DFT results

[DFT-PBEsol] hexagonal TiAs (P-6m2), -1% biaxial strain in the (0001) plane: magnetization M = 0.36 μ_B/atom
[optB88-vdW] monoclinic CaFe3ZnAl (P2/m): magnetization M = 0.97 μ_B/atom
[DFT-r2SCAN] Pb2FeWO6 (Fm-3m): magnetization M = 0.40 μ_B/atom
[DFT-HSE06] BaCo2Sn2 (I4/mmm) (remark: doubtful: the cell isn't fully relaxed): magnetization M = 0.92 μ_B/atom